DFT results

Task: estimate the r²SCAN+rVV10 result for the band of the antisymmetric deformation of CH3 bonded to Si (6 modes per cell) at the reacting site before the step O-SiMe3* + AlMe3 → O-AlMe2* + SiMe4 (earlier: SiMe3(NMe2) binds at O-H and loses NMe2 as HNMe2) on α-cristobalite SiO2(101) with 4.9 single silanols per nm² (1.6 nm² cell) (remark: such values missed their lab check in r2SCAN+rVV10).
Answer: harmonic wavenumber (intensity-weighted mean) 1455 cm-1 and harmonic wavenumber with D in place of H 1049 cm-1